amorphous gallium zinc oxide with an atomic Ga:Zn ratio of 1:2, O atom (bonded to 1 Ga and 3 Zn at 1.86 to 2.16 Å) (the lower in coupling of 2 such), defect-free, melt-quenched sample 4 by DFT-r2SCAN (remark: such values missed their lab check; a learned potential made the glass) -> quadrupole coupling C_Q of ¹⁷O -3.49 MHz, field-gradient asymmetry η 0.65
amorphous In-Ga-Zn oxide (In:Ga:Zn = 1:2:1), O atom (bonded to 1 In, 2 Ga and 1 Zn; 3.84 Å from the defect) at an O vacancy (charge +2; the missing O was bonded to 1 In and 2 Zn; nearest metals Zn at 2.0 Å, In at 2.0 Å, Zn at 2.1 Å, Ga at 3.5 Å and In at 3.7 Å) by HSE06 on r2SCAN geometries (remark: such values missed their lab check; a learned potential made the glass; includes a lasting rearrangement of the glass) -> quadrupole coupling C_Q of ¹⁷O -2.91 MHz
amorphous In-Ga-Zn oxide (In:Ga:Zn = 1:1:4), O atom (bonded to 4 Zn; 3.93 Å from the defect) at an O vacancy holding one H (charge +1; as H on metal; the missing O was bonded to 1 In and 2 Zn; nearest metals Zn at 1.7 Å, Zn at 1.7 Å, Zn at 2.8 Å, In at 3.0 Å and In at 3.3 Å) by HSE06 on r2SCAN geometries (remark: such values missed their lab check; a learned potential made the glass; includes a lasting rearrangement of the glass; the sign means little, as η is near 1) -> quadrupole coupling C_Q of ¹⁷O -2.92 MHz
amorphous indium zinc oxide with an atomic In:Zn ratio of 2:1, O atom (bonded to 1 In and 2 Zn; 3.54 Å from the defect) at interstitial H (charge -1; as a hydroxyl; nearest metals In at 2.2 Å, In at 2.5 Å, Zn at 2.5 Å, In at 2.9 Å and Zn at 3.2 Å) by HSE06 on r2SCAN geometries (remark: such values missed their lab check; a learned potential made the glass; it may ionize in a larger cell; metals trap two of the electrons, and in HSE06 such forms are almost never as stable as charge +1) -> quadrupole coupling C_Q of ¹⁷O 2.57 MHz